compound & symmetry & system & functional & remark & lattice thermal conductivity along the a axis within a single 100 nm grain [W/(m K)] & κL along b in a single 100 nm grain [W/(m K)] & c-axis lattice thermal conductivity of a single 100 nm grain [W/(m K)] \\
\hline
K3B6O10Br & R3m & at 300 K & DFT-r2SCAN & - & 2.0 & 2.0 & 1.8 \\
ZnNiF6 & No. 148 & at 300 K & r²SCAN+U & - & 4.2 & 4.2 & 5.7 \\
Rb2MgTe2 & No. 72 & at 300 K & r²SCAN+rVV10 & - & 0.51 & 0.43 & 0.97 \\
BiInSe3 & No. 160 & at 300 K & r²SCAN+rVV10 & - & 1.0 & 1.0 & 0.27 \\
Ba3Si6O9N4 & No. 143 & at 300 K & DFT-r2SCAN & - & 2.7 & 2.7 & 1.6 \\
In3O3N & No. 166 & at 300 K & DFT-r2SCAN & - & 7.3 & 7.3 & 8.0 \\
NiSnF6 & No. 148 & at 300 K & r²SCAN+U & - & 4.7 & 4.7 & 6.6 \\
AlCrS3 & No. 62 & at 300 K & DFT-r2SCAN & - & 3.8 & 25 & 4.3 \\
Cr3Se3S & No. 8 & at 300 K & DFT-r2SCAN & metallic, and in good metals electrons carry most of the heat; the lattice part leaves out scattering by electrons, so may be too high & 2.8 & 5.2 & 2.9 \\
NiCN2 (nickel carbodiimide) & No. 194 & at 300 K & DFT-r2SCAN & - & 12 & 12 & 11 \\
MnP2O7 & No. 4 & at 300 K & r²SCAN+U & - & 4.9 & 2.9 & 3.6 \\
nordenskiöldine (CaSn(BO3)2) & - & at 300 K & DFT-r2SCAN & - & 8.2 & 8.2 & 4.2 \\
YAM (YAM) & - & at 300 K & DFT-r2SCAN & - & 2.7 & 2.2 & 1.9 \\
PtSeS & No. 156 & at 300 K & r²SCAN+rVV10 & - & 32 & 32 & 1.6 \\
Y3NbO7 & C2221 & at 300 K & DFT-r2SCAN & - & 1.7 & 1.8 & 2.3 \\
MoO3 & Pna21 & at 600 K & DFT-r2SCAN & - & 2.3 & 2.0 & 4.0 \\
Si(SeO3)2 & No. 14 & at 600 K & DFT-r2SCAN & - & 6.3 & 3.1 & 4.8 \\
Ag2CuAsS4 & No. 82 & at 300 K & DFT-r2SCAN & - & 0.45 & 0.45 & 0.34 \\
YCrTeO6 & P-31c & at 600 K & r²SCAN+U & - & 5.1 & 5.1 & 3.5 \\
ordered Hg0.5Zn0.5S & No. 115 & at 300 K & DFT-r2SCAN & - & 2.4 & 2.4 & 0.92 \\
Dy2SnS5 & No. 55 & at 300 K & DFT-r2SCAN & - & 1.8 & 2.3 & 3.3 \\
CaVSi2O6 & No. 15 & at 300 K & r²SCAN+U & - & 5.0 & 4.2 & 8.3 \\
Sr2AgF8 & No. 71 & at 300 K & DFT-r2SCAN & - & 1.5 & 1.7 & 1.2 \\
Sr2CaF6 & No. 71 & at 300 K & DFT-r2SCAN & - & 4.2 & 3.8 & 3.6 \\